DFT results

At the r2SCAN+rVV10 level, Ca-doped wurtzite ZnO with Ca on 50% of cation sites (stress-free, one quasi-random Zn24Ca24O48 cell, single domain) (remark: this method missed its lab check) shows a piezoelectric strain coefficient d33,f of a laterally clamped film, along c of 24.14 pm/V.